formula  system  theory  remark  result
3C-CSi  Co_Si center, 3C polytype, charge -1, spin 2, about D2d symmetry, nucleus: C with 3 Si at 1.85 Å and 1 Co at 1.99 Å, 1.99 Å from the atom with the most spin, mean of 4 alike  PBEsol on HSE06 geometries  not a gapped ground state in this method  ¹³C Fermi contact term a 3.97 MHz; ¹³C anisotropic hyperfine parameter b (A∥ = a + 2b) 3.80 MHz; atomic spin population (Voronoi partitioning) 0.206 electrons
diamond (C)  N_C-S_C pair, charge 0, spin 1/2, about Cs symmetry, nucleus: C with 4 C at 1.54 to 1.56 Å, 2.47 Å from the atom with the most spin, mean of 2 alike  HSE06  this charge is never the stable one  ¹³C Fermi contact term a 51.0 MHz; ¹³C anisotropic hyperfine parameter b (A∥ = a + 2b) 0.52 MHz; atomic spin population (Voronoi partitioning) 0.024 electrons; site-projected net spin of s character (PAW sphere) 0.006 electrons